Computed values

Ba3Fe2LaO9 (#164) by HSEsol (remark: doubtful: the run may have ended in a false, metastable or unconverged electronic or spin state) => maximum site-projected spin moment 2.417 μ_B